DFT results

formula; space group; functional; enthalpy of formation [eV per atom]
AlGaN2; P-4m2; DFT-r2SCAN; -1.13